Simulation summary

C interstitial near the nitrided SiO2/4H-SiC interface on the polar faces, 5.5 Å into the amorphous SiO2 from interface 1, the Si face, (0001), of 4H-SiC against nitrided SiO2, bonded to 1 O + 1 Si at charge +2, bonded to 1 O + 2 Si at charge -1 by TASK (remark: one site in one model; shallow levels aren't counted; includes a wider rearrangement of the stack) → lowest-formation-energy charge state with the Fermi level at the valence band edge of 4H-SiC 2 e, stable charge state for EF at the 4H-SiC conduction band minimum 0.00 e